Mg₂SiO₄ in Imma, #74 by DFT (PBEsol) → calculated band-gap energy 3.99 eV [experiment: Mg2SiO4 (forsterite, Pnma): band gap = 8.8 eV (298 K, approximate value)]
Cu3In3SiSe8 in P-4 by evGW@r2SCAN → calculated band-gap energy 1.05 eV
glaserite-type Cs₁.₅Na₀.₅MoO₄ by MGGAC (remark: doubtful) → hole conductivity effective mass (directional harmonic mean) 4.927 mₑ
KNa2SbO4 in I-42m by DD-RSH-CAM → calculated band-gap energy 6.70 eV
LaNiSb in P6₃/mmc, #194 by DFT (r2SCAN) → ρλ along the c-axis 82.91 10⁻¹⁶ Ω m²
TiPdIn in P6₃/mmc, #194, on the lattice of TiPdAl by optB88-vdW → DOS within ~0.2 eV of EF 0.679 states/eV per atom
EuCu₂Sn₂ in C2/m, #12 by r2SCAN+SOC → total magnetic moment per atom 1.36 μ_B/atom
ordered K₀.₅Na₀.₅Mg₀.₂₅Zn₀.₇₅P in Fmm2, #42 by DFT (r2SCAN) → density 2.997 g cm⁻³, average nearest-neighbor distance 2.698 Å, cell parameter a 8.291 Å, cell parameter along the b axis 8.328 Å, c 15.04 Å, Mg–neighbour distance averaged over the 4 closest atoms 2.556 Å